Formula, Symmetry, System, Theory, Remark, Result
wurtzite AlN, P63mc, "As on Al's site, charge -3, spin 1/2, about C1 symmetry, nucleus: Al with 4 N at 1.87 to 1.95 Å and 1 As at 2.52 Å, 2.52 Å from the atom with the most spin", DFT-HSE06, this charge is never the stable one, quadrupole coupling eQVzz/h of ²⁷Al -4.62 MHz; field-gradient asymmetry η 0.41; net spin on the atom (in its Voronoi cell) 0.088 electrons; net s spin on the atom (in its PAW sphere) 0.003 electrons; net p spin on the atom (in its PAW sphere) 0.017 electrons; net d spin on the atom (in its PAW sphere) 0.014 electrons
corundum (aluminum(III) oxide), -, "Cr substitutional on Al (CrAl), charge 0, spin 3/2, about C3 symmetry, nucleus: Al with 6 O at 1.85 to 1.98 Å, 3.53 Å from the atom with the most spin, mean of 3 alike", DFT-HSE06, -, quadrupole coupling eQVzz/h of ²⁷Al 2.24 MHz; field-gradient asymmetry η 0.82; net spin on the atom (in its Voronoi cell) 0.002 electrons; net s spin on the atom (in its PAW sphere) 0.001 electrons; net p spin on the atom (in its PAW sphere) 0.001 electrons